We ran r²SCAN on KAsH2 (Imm2) and found that its mean atomic volume is 21.7 Å³/atom. We ran r2SCAN+rVV10 on BiB3S6 (R3) and found that its mean atomic volume is 22.2 Å³/atom. When Be2MgCl6 (P2_1/c) is calculated with r2SCAN+rVV10, the lowest optic-mode frequency ω_opt,min is 4 cm⁻¹, the highest zone-centre phonon wavenumber with the longitudinal-optical (LO) correction is 698 cm⁻¹, the total width Δω of the hyperbolic spectral ranges is 238 cm⁻¹ and the lowest polar phonon frequency is 217 cm⁻¹. We ran r²SCAN on CaAgSb (P-62m) and found that its density ρ is 6.02 g/cm³, its energy relative to competing phases is -76 meV/atom, its atomization energy per atom is 3.31 eV per atom and its DOS(E_F) is 0.00 per eV per atom. We ran r²SCAN on PdNa2Cl4 (P4/m) and found that its ε(0) is 10.3. We ran G0W0 with the Bethe-Salpeter equation (from r2SCAN) on Hg3ZrTe2Br6 (R-3m) and found that its calculated optical gap E_opt from G_0W_0 plus the Bethe-Salpeter equation is 3.40 eV, its G0W0-BSE energy of the first direct exciton is 3.45 eV and its calculated binding energy of the exciton associated with the optical gap is 0.44 eV. We ran r2SCAN+rVV10 on MnMgCs2Br6 (Fm-3m) and found that its magnetization M is 0.00 μB per atom. We ran HSE06 on GaAcO3 (R-3c) and found that its calculated minimum direct band gap is 4.98 eV.